crystal	system	functional	remark	core-level Mo 3d5/2 binding energy (from the Fermi level, calibrated to one measured line) [eV]	core-level Mo 3d5/2 binding-energy shift (relative to the substrate's own line) [eV]
clean Mo(110) surface	surface Mo atom (bonded to H and 10 Mo, and to 2 C of the adsorbate; 0.1 Å above the adsorbate-free surface's top heavy atom) beside reacted GaEt3 (split into C4H10Ga (on Mo) and C2H5 (on Mo)), surface coverage 0.89 nm⁻²	PBEsol ΔSCF on r2SCAN+rVV10 geometries	its lab check passed, but had no case like this; other products may be lower	227.86	-0.04